| Formula | Space group | System | Functional | Remark | Result |
|---|---|---|---|---|---|
| monoclinic Pt2Pd2GeSi3 | Pm | point defect Bi_Si (site 3 of 3), under -1.6% of biaxial strain in the (001) plane (on the ordered crystal's own axes), 16.7% Bi | DFT (PBEsol) | - | lattice parameter a 5.510 Å; unit cell dimension b 3.520 Å; unit-cell edge length c 6.666 Å; ⟨d⟩ from the doped site to its 8 NNs 3.004 Å; atomic volume change ΔΩ/Ω0 8.892 % |
| monoclinic CrNbSe4 (chromium niobium selenide) | P2/m | two-dimensional (2D) nanosheet, 1 layer | DFT (PBE) | - | E_vac − EF 5.2 eV |
| Mo4S3Se2Te3 | Cm | - | DFT (PBE) | doubtful: it includes the strain energy of another functional's geometry | formation enthalpy -0.6 eV atom⁻¹ |
| cubic Cd3ZnS4 (cadmium zinc sulfide) | P-43m | - | PET-MAD-S 1.6+D3(BJ) (machine-learned potential) | - | average volume per atom 23 Å3/atom |
| tetragonal molybdenum monoarsenide | I41md | - | PET-OMat-S (machine-learned potential) | - | formation enthalpy -0.2 eV atom⁻¹ |
| monoclinic MnCoSb4 (manganese cobalt antimonide) | P2/m | - | DFT (PBE) | - | mean density of states in a window of roughly ±0.4 eV centred on EF 0.532 states/eV per atom; spin polarization P close to the Fermi level -34.02 %; largest atomic spin magnetic moment 2.390 Bohr magnetons |
| cubic rubidium hexafluoronickelate(IV) | Fm-3m | (110) face, 11.9 Å film | DFT (PBEsol) | - | γ_surf 0.2 J/m² |
| monoclinic HfWO4 (hafnium tungsten oxide) | Pc | - | DFT (PBEsol) | doubtful: it includes the strain energy of another functional's geometry | formation enthalpy -2.6 eV atom⁻¹ |